Relaxed structures from a DFT study of these cases:
- an O vacancy with added H near the interface of monoclinic HfO2(001) on amorphous SiO2
- an O vacancy near the interface of monoclinic HfO2(001) on amorphous SiO2

They can include metastable forms and reference structures, such as a clean host or a free molecule. Learned potentials proposed many of the starting structures, and made any amorphous part.

A periodic cell (HHf50O177Si39, charge +3), relaxed in HSE06:
267
Lattice="11.4649 0 0 0.1224 11.5557 0 0 0 26.6217" pbc="T T T"
O 0.521 4.066 0.044
O 10.493 1.817 0.083
O 2.897 8.632 0.077
O 7.946 8.829 0.078
O 3.452 11.31 0.084
O 1.217 6.715 0.226
O 6.132 4.131 0.294
O 2.788 2.284 0.507
O 9.642 5.283 0.529
O 0.604 9.288 0.499
O 7.463 0.249 0.603
Hf 5.7 11.385 0.606
O 5.49 6.984 0.743
Hf 3.576 6.771 0.889
Hf 10.005 9.01 0.934
Hf 0.783 2.23 1.192
Hf 7.74 4.497 1.211
Hf 9.126 0.796 1.375
Hf 4.707 3.18 1.361
Hf 2.409 10.091 1.526
Hf 0.129 5.577 1.564
Hf 6.83 8.005 1.643
O 3.598 4.904 1.749
O 1.19 0.307 1.766
O 8.3 2.697 1.804
O 5.829 9.727 1.857
O 10.635 7.352 1.994
O 5.47 1.462 2.368
O 7.749 6.174 2.446
O 10.127 10.703 2.385
O 0.91 3.772 2.537
O 3.281 8.349 2.558
O 10.821 1.755 2.722
O 8.618 8.683 2.69
O 6.302 4.039 2.811
O 3.837 10.962 2.789
O 1.643 6.264 2.851
O 3.54 2.857 3.228
O 10.322 5.116 3.228
O 8.145 0.572 3.267
O 1.244 9.736 3.263
O 5.907 7.598 3.483
Hf 7.136 2.295 3.641
Hf 0.334 11.553 3.613
Hf 2.626 4.624 3.662
Hf 9.493 6.972 3.664
Hf 4.834 9.35 3.712
Hf 3.97 1.053 4
Hf 10.86 3.358 4.123
Hf 6.316 5.701 4.132
Hf 1.765 7.934 4.098
Hf 8.665 10.313 4.055
O 1.929 0.809 4.399
O 6.65 10.068 4.434
O 8.856 3.032 4.517
O 4.316 5.426 4.459
O 11.217 7.575 4.56
O 5.856 1.328 5.037
O 10.538 10.558 5.035
O 1.306 3.641 5.11
O 8.21 5.945 5.103
O 3.638 8.254 5.149
O 11.143 1.479 5.322
O 8.937 8.409 5.332
O 4.368 10.72 5.343
O 6.593 3.788 5.375
O 2.061 6.081 5.434
O 3.598 2.027 5.919
O 1.365 8.981 5.923
O 8.28 11.337 5.915
O 10.506 4.405 5.954
O 5.955 6.593 6.047
Hf 1.596 1.753 6.234
Hf 6.279 11.004 6.248
Hf 8.485 4.074 6.293
Hf 3.936 6.376 6.335
Hf 10.844 8.665 6.276
Hf 9.885 0.474 6.67
Hf 5.318 2.765 6.683
Hf 0.783 5.069 6.749
Hf 7.689 7.394 6.723
Hf 3.109 9.667 6.703
O 2.102 11.444 7.015
O 4.295 4.516 7.091
O 6.695 9.158 7.065
O 9.005 2.302 7.197
O 11.332 6.872 7.22
O 10.86 10.333 7.625
O 6.23 1.085 7.672
O 1.651 3.376 7.747
O 8.581 5.691 7.747
O 3.987 7.982 7.752
O 0.098 1.353 7.933
O 4.783 10.565 7.927
O 7.015 3.655 7.972
O 9.36 8.242 7.97
O 2.433 5.939 8.083
O 8.838 0.158 8.528
O 2.001 9.315 8.542
O 4.306 2.464 8.582
O 6.705 7.113 8.649
O 11.138 4.712 8.659
Hf 1.075 11.13 8.802
Hf 7.879 1.915 8.911
Hf 3.325 4.215 8.926
Hf 10.245 6.537 8.949
Hf 5.657 8.855 8.887
Hf 4.717 0.615 9.281
Hf 0.167 2.896 9.34
Hf 7.117 5.259 9.322
Hf 9.36 9.886 9.275
Hf 2.478 7.571 9.407
O 2.708 0.251 9.627
O 5.086 5.048 9.663
O 7.368 9.618 9.692
O 0.491 7.145 9.949
O 9.671 2.393 10.063
O 11.22 10.211 10.195
O 6.54 0.955 10.278
O 0.493 1.06 10.449
O 2.013 3.175 10.37
O 8.986 5.472 10.398
O 4.371 7.816 10.363
O 7.332 3.397 10.535
O 5.112 10.244 10.537
O 9.682 8.014 10.607
O 2.81 5.548 10.739
O 8.899 11.016 11.094
O 4.269 1.574 11.153
O 2.069 8.692 11.22
O 6.743 6.229 11.346
Hf 2.334 1.058 11.491
O 11.272 3.949 11.52
Hf 4.782 5.893 11.502
Hf 10.475 0.298 11.582
Hf 9.158 3.727 11.65
Hf 6.995 10.553 11.555
Hf 0.131 8.246 11.652
Hf 5.962 2.463 11.81
Hf 3.894 9.311 11.923
Hf 1.656 4.415 12.003
Hf 8.444 7.157 11.969
O 4.905 4.096 12.259
O 7.537 8.798 12.312
O 2.961 10.952 12.296
O 1.247 6.625 12.697
O 10.851 10.005 12.654
O 9.502 1.727 12.814
O 6.998 0.791 12.881
O 0.543 0.507 12.998
O 3.85 7.355 12.972
O 2.269 2.576 13.058
O 7.541 3.19 13.067
O 9.224 5.181 13.082
O 10.331 7.331 13.126
O 5.468 10.273 13.103
Si 8.088 1.767 13.644
Si 2.509 6.776 13.716
O 4.406 1.181 13.842
O 2.691 5.14 13.816
Si 0.293 10.721 13.805
O 1.448 9.617 14.097
Si 9.824 6.174 14.203
Si 5.162 11.275 14.33
Si 3.059 1.958 14.361
H 3.195 4.534 14.433
O 8.467 6.929 14.715
O 3.595 3.265 15.147
O 10.834 10.974 15.102
O 2.255 7.477 15.154
O 4.051 10.492 15.201
O 2.258 0.908 15.318
O 8.081 1.694 15.259
O 6.17 0.074 15.401
O 10.601 5.521 15.466
Si 1.475 8.845 15.546
O 11.407 8.603 15.973
O 8.913 9.242 15.958
Si 8.386 7.718 16.141
Si 6.811 1.294 16.241
Si 10.38 9.862 16.206
Si 3.006 11.195 16.203
O 5.828 2.595 16.369
Si 4.468 3.46 16.531
O 4.605 5.065 16.61
O 6.872 7.678 16.59
O 2.046 9.945 16.587
Si 10.511 5.837 17.12
O 9.302 6.911 17.204
O 3.534 0.292 17.509
O 0.459 6.483 17.517
O 4.597 7.641 17.617
O 10.501 10.548 17.622
O 7.162 0.747 17.711
O 3.49 2.922 17.675
O 6.339 9.861 17.838
Si 4.303 6.056 17.883
Si 6.079 8.282 17.863
O 10.26 4.637 18.2
O 2.795 5.892 18.355
Si 3.123 1.558 18.459
Si 7.056 11.023 18.724
O 1.552 1.431 18.755
Si 1.363 6.384 18.863
O 5.308 5.509 19.007
Si 10.138 10.639 19.198
O 6.635 7.737 19.281
O 8.519 10.64 19.313
O 1.448 7.812 19.572
O 10.711 0.42 19.749
O 4.046 1.579 19.749
Si 10.854 4.384 19.742
O 0.706 5.311 19.855
O 10.815 9.379 19.947
O 6.005 11.258 19.915
Si 0.486 1.423 19.992
O 11.28 2.873 20.017
Si 6.226 6.361 20.025
O 7.505 5.472 20.349
Si 0.812 8.944 20.515
O 1.875 10.173 20.503
Si 4.915 0.675 20.762
O 9.857 4.78 20.94
O 1.322 1.019 21.333
O 5.369 6.678 21.358
O 5.962 1.624 21.52
Si 8.406 4.973 21.59
Si 2.293 11.218 21.687
O 3.907 11.471 21.665
O 5.251 4.088 21.946
O 0.634 8.449 22.044
O 7.794 3.564 22.162
Si 6.308 2.936 22.373
Si 5.029 5.594 22.504
O 8.376 6.146 22.726
O 3.547 5.728 23.062
O 1.782 10.556 23.089
Si 0.79 9.285 23.419
O 6.026 5.791 23.761
O 6.08 2.436 23.904
O 10.813 9.772 23.936
Si 7.408 6.56 23.975
O 7.122 8.122 24.231
O 10.156 0.664 24.302
O 11.234 2.962 24.399
O 1.707 4.655 24.368
Si 3.224 5.132 24.535
O 8.309 10.366 24.453
O 3.537 1.404 24.576
O 1.345 8.334 24.596
O 10.699 5.472 24.753
Si 9.832 10.73 24.766
Si 4.816 2.401 24.883
O 4.147 3.856 24.933
Si 0.325 4.333 25.051
Si 11.096 1.589 25.183
Si 7.294 9.38 25.247
O 8.124 5.993 25.326
O 1.133 1.075 25.679
O 3.477 6.201 25.663
O 5.967 10.178 25.669
Si 9.676 6.183 25.769
Si 2.769 1.081 25.966
O 10.144 7.686 26.007
Si 1.398 8.188 26.19
O 5.209 1.799 26.36
O 9.982 10.741 26.39

A periodic cell (HHf50O177Si39, charge +3), relaxed in HSE06:
267
Lattice="11.4649 0 0 0.1224 11.5557 0 0 0 26.6217" pbc="T T T"
O 0.526 4.067 0.038
O 10.492 1.82 0.086
O 2.891 8.63 0.073
O 7.945 8.839 0.092
O 3.446 11.309 0.087
O 1.205 6.721 0.213
O 6.124 4.134 0.291
O 2.785 2.281 0.502
O 9.646 5.278 0.538
O 0.6 9.29 0.489
O 7.456 0.248 0.612
Hf 5.691 11.389 0.623
O 5.482 6.991 0.737
Hf 3.57 6.77 0.888
Hf 10.004 9.008 0.936
Hf 0.783 2.225 1.189
Hf 7.736 4.491 1.208
Hf 9.124 0.789 1.375
Hf 4.701 3.179 1.356
Hf 2.402 10.085 1.525
Hf 0.131 5.576 1.56
Hf 6.825 7.999 1.646
O 1.186 0.3 1.769
O 8.292 2.688 1.8
O 3.598 4.904 1.752
O 5.83 9.722 1.87
O 10.633 7.348 1.996
O 5.464 1.455 2.364
O 7.744 6.165 2.448
O 10.123 10.693 2.39
O 0.905 3.766 2.53
O 3.275 8.342 2.561
O 10.818 1.745 2.723
O 8.614 8.671 2.698
O 6.295 4.031 2.808
O 3.836 10.951 2.789
O 1.642 6.258 2.853
O 3.528 2.843 3.215
O 10.326 5.111 3.23
O 8.141 0.558 3.274
O 1.24 9.725 3.264
O 5.891 7.58 3.481
Hf 7.13 2.285 3.637
Hf 0.328 11.54 3.613
Hf 2.62 4.611 3.662
Hf 9.489 6.96 3.664
Hf 4.824 9.335 3.717
Hf 3.965 1.044 3.995
Hf 10.855 3.347 4.117
Hf 6.308 5.688 4.134
Hf 1.761 7.924 4.105
Hf 8.656 10.298 4.059
O 1.926 0.784 4.402
O 6.643 10.04 4.447
O 8.849 3.029 4.5
O 4.312 5.396 4.477
O 11.214 7.567 4.559
O 5.853 1.304 5.035
O 10.531 10.538 5.041
O 1.297 3.626 5.099
O 8.203 5.924 5.106
O 3.633 8.236 5.162
O 11.14 1.456 5.328
O 8.928 8.381 5.343
O 6.586 3.767 5.369
O 2.059 6.064 5.443
O 4.361 10.704 5.353
O 3.588 2.033 5.893
O 1.358 8.964 5.936
O 8.273 11.297 5.927
O 10.497 4.373 5.958
O 5.95 6.582 6.05
Hf 1.593 1.728 6.234
Hf 8.477 4.053 6.284
Hf 3.932 6.354 6.348
Hf 10.836 8.64 6.284
Hf 6.273 10.972 6.256
Hf 9.887 0.433 6.668
Hf 5.31 2.738 6.674
Hf 0.776 5.042 6.747
Hf 7.692 7.358 6.736
Hf 3.1 9.652 6.718
O 2.105 11.433 7.04
O 8.969 2.251 7.15
O 4.325 4.51 7.13
O 6.689 9.122 7.09
O 11.312 6.841 7.204
O 10.861 10.302 7.64
O 6.207 1.057 7.672
O 1.642 3.344 7.721
O 8.567 5.656 7.754
O 3.984 7.957 7.781
O 0.081 1.313 7.949
O 4.772 10.53 7.943
O 7.005 3.623 7.968
O 9.351 8.213 7.979
O 2.438 5.906 8.1
O 8.837 0.125 8.537
O 4.258 2.411 8.532
O 2.016 9.309 8.559
O 11.152 4.692 8.653
O 6.666 7.041 8.681
Hf 1.062 11.114 8.839
Hf 7.892 1.883 8.874
Hf 3.293 4.163 8.923
Hf 5.66 8.812 8.897
Hf 10.251 6.509 8.952
Hf 4.679 0.59 9.271
Hf 0.114 2.852 9.335
Hf 7.103 5.191 9.338
Hf 9.374 9.859 9.293
Hf 2.462 7.56 9.422
O 2.676 0.279 9.652
O 7.378 9.565 9.701
O 5.073 4.893 9.794
O 9.613 2.528 9.922
O 0.508 7.121 9.9
O 11.25 10.107 10.2
O 6.55 0.847 10.274
O 1.93 3.184 10.336
O 8.948 5.447 10.406
O 4.417 7.704 10.423
O 0.419 0.985 10.537
O 7.301 3.32 10.535
O 5.101 10.173 10.547
O 9.668 7.962 10.607
O 2.823 5.508 10.762
O 4.272 1.647 11.089
O 8.949 10.915 11.145
O 2.11 8.676 11.227
O 6.714 6.09 11.418
Hf 2.285 1.123 11.514
O 11.21 3.934 11.509
Hf 4.764 5.927 11.502
Hf 9.153 3.655 11.64
Hf 7.039 10.436 11.576
Hf 0.101 8.268 11.669
Hf 6.094 2.209 11.766
Hf 10.724 11.524 11.828
Hf 1.55 4.495 11.965
Hf 8.454 7.06 11.96
Hf 3.88 9.345 11.963
O 7.443 8.665 12.313
O 3.005 11.017 12.264
O 4.843 3.917 12.583
O 1.216 6.634 12.632
O 11.027 9.835 12.694
O 9.588 1.669 12.788
O 7.152 0.668 12.855
O 2.477 2.812 12.875
O 7.567 3.072 13.043
O 3.819 7.309 13.001
O 0.699 0.665 13.119
O 9.157 5.109 13.095
O 10.281 7.235 13.111
O 5.45 10.395 13.126
O 4.771 1.511 13.6
Si 8.198 1.688 13.64
Si 3.955 2.937 13.553
Si 2.429 6.803 13.701
O 2.497 5.169 13.905
Si 9.762 6.111 14.21
O 1.542 9.884 14.317
Si 5.169 11.515 14.266
Si 0.815 11.359 14.482
H 2.911 4.673 14.651
O 8.417 6.883 14.72
O 10.755 11.127 15.038
O 3.795 3.424 15.063
O 2.143 7.507 15.101
O 3.898 11.009 15.068
O 8.161 1.671 15.255
O 6.149 0.193 15.395
O 10.56 5.497 15.477
Si 1.524 8.909 15.62
O 1.537 0.491 15.7
O 8.926 9.266 15.796
Si 8.394 7.764 16.096
O 11.452 8.782 16.06
Si 10.341 9.978 16.12
Si 6.87 1.359 16.244
Si 2.899 11.18 16.319
O 5.948 2.705 16.374
Si 4.574 3.552 16.509
O 6.897 7.746 16.601
O 4.697 5.152 16.655
O 2.407 9.679 16.735
Si 10.496 5.879 17.119
O 9.331 7 17.173
O 3.484 0.381 17.529
O 0.463 6.502 17.483
O 3.524 2.993 17.572
O 10.333 10.648 17.557
O 7.194 0.799 17.71
O 4.635 7.703 17.654
O 6.378 9.915 17.847
Si 4.328 6.125 17.921
Si 6.118 8.337 17.886
O 10.218 4.713 18.227
O 2.8 5.951 18.32
Si 3.117 1.685 18.433
Si 7.059 11.093 18.737
O 1.551 1.62 18.761
Si 1.363 6.424 18.835
O 5.281 5.581 19.088
Si 10.111 10.711 19.155
O 6.667 7.788 19.306
O 8.501 10.726 19.382
O 1.428 7.847 19.554
O 10.734 0.476 19.675
O 4.048 1.717 19.723
Si 10.837 4.451 19.758
O 0.719 5.339 19.826
O 10.816 9.443 19.869
O 5.959 11.343 19.877
Si 0.469 1.508 19.975
O 11.21 2.93 20.051
Si 6.239 6.428 20.07
O 7.51 5.52 20.374
Si 0.794 8.997 20.475
O 1.862 10.222 20.475
Si 4.886 0.771 20.729
O 9.871 4.878 20.972
O 1.286 1.067 21.316
O 5.409 6.751 21.42
O 5.954 1.68 21.508
O 3.752 0.004 21.619
Si 8.41 5.02 21.614
Si 2.268 11.271 21.657
O 5.268 4.142 21.949
O 0.601 8.509 22.009
O 7.806 3.599 22.17
Si 6.314 2.979 22.374
Si 5.036 5.637 22.529
O 8.362 6.174 22.767
O 3.544 5.751 23.064
O 1.77 10.594 23.062
Si 0.783 9.319 23.398
O 6.01 5.801 23.809
O 6.076 2.462 23.9
O 10.809 9.791 23.94
Si 7.391 6.572 24.015
O 10.14 0.676 24.309
O 7.106 8.133 24.26
O 11.237 2.963 24.397
O 1.692 4.676 24.353
Si 3.213 5.137 24.529
O 8.3 10.374 24.465
O 3.538 1.398 24.572
O 1.346 8.363 24.575
O 10.68 5.466 24.755
Si 9.824 10.739 24.772
Si 4.811 2.405 24.878
O 4.124 3.852 24.926
Si 0.319 4.338 25.047
Si 11.093 1.593 25.184
Si 7.287 9.394 25.265
O 8.109 5.998 25.364
O 1.13 1.072 25.677
O 3.467 6.197 25.667
O 5.957 10.186 25.685
Si 9.669 6.181 25.78
Si 2.767 1.078 25.962
O 10.137 7.686 26.009
Si 1.394 8.195 26.171
O 5.206 1.802 26.356
O 9.976 10.747 26.398

A periodic cell (HHf50O177Si39, charge +2, net moment 1 μB), relaxed in HSE06:
267
Lattice="11.4649 0 0 0.1224 11.5557 0 0 0 26.6217" pbc="T T T"
O 0.531 4.087 0.028
O 10.475 1.857 0.088
O 2.872 8.646 0.077
O 7.933 8.854 0.095
O 3.425 11.319 0.077
O 1.191 6.731 0.209
O 6.105 4.142 0.276
O 2.761 2.292 0.488
O 9.645 5.283 0.544
O 0.577 9.307 0.494
O 7.435 0.274 0.601
Hf 5.674 11.406 0.623
O 5.463 7.01 0.728
Hf 3.551 6.782 0.886
Hf 9.984 9.024 0.949
Hf 0.765 2.24 1.192
Hf 7.714 4.507 1.196
Hf 4.683 3.191 1.349
Hf 9.105 0.806 1.378
Hf 2.385 10.103 1.53
Hf 0.116 5.588 1.562
Hf 6.805 8.013 1.648
O 3.579 4.914 1.734
O 1.168 0.319 1.764
O 8.277 2.708 1.79
O 5.816 9.742 1.862
O 10.615 7.363 1.989
O 5.443 1.466 2.347
O 7.725 6.18 2.433
O 10.104 10.707 2.392
O 0.884 3.781 2.522
O 3.259 8.36 2.553
O 10.797 1.757 2.721
O 8.596 8.686 2.696
O 6.275 4.043 2.792
O 1.634 6.277 2.83
O 3.82 10.969 2.78
O 3.509 2.86 3.201
O 10.314 5.131 3.228
O 8.118 0.574 3.264
O 1.223 9.746 3.26
O 5.871 7.597 3.469
Hf 0.187 0.004 3.621
Hf 7.113 2.305 3.636
Hf 2.6 4.63 3.656
Hf 9.472 6.978 3.67
Hf 4.807 9.356 3.716
Hf 3.943 1.064 3.994
Hf 10.831 3.362 4.118
Hf 6.292 5.703 4.128
Hf 1.742 7.941 4.1
Hf 8.638 10.316 4.066
O 1.906 0.805 4.393
O 6.626 10.051 4.442
O 8.828 3.043 4.49
O 4.295 5.412 4.452
O 11.195 7.59 4.546
O 5.834 1.326 5.019
O 10.514 10.56 5.038
O 1.276 3.647 5.082
O 8.185 5.943 5.09
O 3.613 8.261 5.145
O 11.121 1.476 5.332
O 8.912 8.4 5.337
O 4.345 10.728 5.341
O 6.572 3.788 5.355
O 2.04 6.082 5.4
O 3.567 2.055 5.877
O 10.47 4.391 5.94
O 1.338 8.979 5.924
O 8.255 11.316 5.921
O 5.928 6.611 6.022
Hf 1.571 1.751 6.242
Hf 8.455 4.069 6.292
Hf 3.907 6.379 6.326
Hf 10.815 8.661 6.287
Hf 6.254 10.984 6.262
Hf 9.865 0.453 6.684
Hf 5.297 2.749 6.666
Hf 0.752 5.064 6.73
Hf 7.667 7.371 6.736
Hf 3.076 9.678 6.715
O 2.078 11.458 7.027
O 8.942 2.267 7.144
O 4.33 4.536 7.099
O 6.685 9.148 7.094
O 11.287 6.863 7.184
O 10.841 10.317 7.636
O 6.187 1.068 7.653
O 1.618 3.367 7.692
O 8.535 5.671 7.732
O 3.964 7.978 7.747
O 4.752 10.54 7.926
O 0.055 1.334 7.965
O 6.973 3.634 7.965
O 2.421 5.93 8.016
O 9.33 8.229 7.976
O 8.814 0.138 8.546
O 4.238 2.43 8.501
O 1.998 9.338 8.541
O 11.124 4.709 8.606
O 6.627 7.047 8.646
Hf 1.044 11.143 8.85
Hf 7.877 1.913 8.899
Hf 3.284 4.192 8.876
Hf 10.215 6.522 8.94
Hf 5.635 8.822 8.902
Hf 4.674 0.611 9.26
Hf 9.361 9.87 9.312
Hf 0.081 2.896 9.355
Hf 7.026 5.202 9.352
Hf 2.455 7.565 9.384
O 2.656 0.309 9.633
O 7.378 9.511 9.739
O 5.018 4.9 9.809
O 9.577 2.588 9.91
O 0.494 7.086 9.88
O 6.552 0.865 10.249
O 11.239 10.138 10.193
O 1.947 3.218 10.294
O 8.898 5.485 10.365
O 4.366 7.741 10.37
O 7.276 3.353 10.542
O 5.112 10.208 10.511
O 0.399 1.018 10.578
O 2.773 5.598 10.62
O 9.683 7.953 10.608
O 4.269 1.639 11.051
O 2.057 8.672 11.184
O 8.944 10.912 11.159
O 11.211 4.008 11.392
O 6.604 6.16 11.384
Hf 2.287 1.164 11.507
Hf 4.653 5.901 11.578
Hf 7.032 10.421 11.601
Hf 9.154 3.737 11.654
Hf 0.114 8.171 11.67
Hf 6.084 2.212 11.776
Hf 1.59 4.559 11.879
Hf 8.382 7.042 11.909
Hf 3.843 9.391 11.896
Hf 10.735 11.464 11.859
O 2.942 11.043 12.236
O 7.454 8.691 12.407
O 4.943 3.872 12.489
O 1.225 6.634 12.717
O 10.982 9.708 12.681
O 9.62 1.589 12.823
O 2.453 2.867 12.833
O 7.141 0.678 12.854
O 7.625 3.083 13.037
O 3.872 7.56 12.956
O 10.174 6.841 13.059
O 5.397 10.477 13.076
O 0.68 0.565 13.176
O 3.11 5.252 13.3
Si 3.922 3.104 13.535
O 4.731 1.597 13.556
Si 8.215 1.671 13.621
Si 2.599 6.763 13.616
O 9.914 4.309 13.717
Si 4.997 0.055 14.211
H 10.219 3.635 14.337
Si 9.88 5.855 14.333
O 1.59 9.734 14.282
Si 0.812 11.191 14.488
O 8.453 6.457 14.843
O 10.748 10.911 15.009
O 3.849 11.108 15.02
O 3.819 3.437 15.067
O 2.272 7.324 15.089
O 8.171 1.657 15.243
O 6.106 0.225 15.356
Si 1.644 8.741 15.579
O 10.766 5.568 15.67
O 9.028 8.945 15.654
O 1.441 0.301 15.776
O 0.108 8.611 16.047
Si 8.419 7.514 16.109
Si 10.384 9.73 16.062
Si 6.869 1.348 16.223
Si 2.9 11.095 16.314
O 5.979 2.701 16.401
Si 4.581 3.535 16.482
O 6.915 7.639 16.584
O 4.75 5.12 16.714
O 2.545 9.537 16.668
Si 10.573 5.882 17.29
O 9.312 6.894 17.309
O 3.545 2.933 17.544
O 10.274 10.392 17.502
O 3.443 0.293 17.552
O 7.222 0.738 17.67
O 0.481 6.56 17.742
O 4.679 7.649 17.715
O 6.446 9.845 17.828
Si 6.175 8.267 17.881
Si 4.376 6.067 17.977
O 10.3 4.664 18.342
Si 3.131 1.642 18.408
O 2.859 5.877 18.421
Si 7.106 11.043 18.709
O 1.567 1.644 18.756
Si 1.45 6.334 19.016
O 5.348 5.535 19.14
Si 10.148 10.585 19.096
O 6.756 7.738 19.299
O 8.546 10.681 19.374
O 10.813 0.359 19.538
O 4.069 1.665 19.697
O 1.555 7.721 19.793
O 10.881 9.342 19.836
Si 0.483 1.43 19.945
Si 10.895 4.364 19.866
O 6.006 11.308 19.853
O 0.821 5.186 19.955
O 11.159 2.811 20.117
Si 6.319 6.396 20.089
O 7.595 5.495 20.404
Si 0.83 8.94 20.534
O 1.904 10.157 20.502
Si 4.922 0.735 20.699
O 9.937 4.825 21.079
O 1.296 0.996 21.29
O 5.492 6.742 21.44
O 5.975 1.667 21.479
O 3.914 11.527 21.606
Si 8.454 4.987 21.668
Si 2.308 11.231 21.658
O 5.286 4.135 21.945
O 0.545 8.535 22.071
O 7.817 3.572 22.204
Si 6.316 2.958 22.368
Si 5.064 5.63 22.531
O 8.376 6.149 22.813
O 3.564 5.765 23.045
O 1.812 10.587 23.08
Si 0.784 9.352 23.438
O 6.014 5.78 23.831
O 6.045 2.434 23.884
Si 7.387 6.564 24.042
O 10.833 9.863 23.99
O 10.084 0.725 24.328
O 1.679 4.722 24.328
O 7.1 8.128 24.269
O 11.243 2.986 24.39
Si 3.208 5.161 24.511
O 8.296 10.371 24.462
O 3.503 1.406 24.562
O 1.335 8.371 24.593
O 10.664 5.48 24.758
Si 9.802 10.78 24.796
Si 4.78 2.407 24.864
O 4.103 3.86 24.896
Si 0.319 4.364 25.042
Si 11.071 1.624 25.188
Si 7.275 9.399 25.268
O 8.094 6.003 25.402
O 1.1 1.073 25.667
O 3.461 6.211 25.657
O 5.947 10.196 25.678
Si 9.663 6.194 25.794
Si 2.739 1.085 25.955
O 10.122 7.702 26.009
Si 1.374 8.209 26.186
O 5.178 1.813 26.343
O 9.95 10.783 26.418
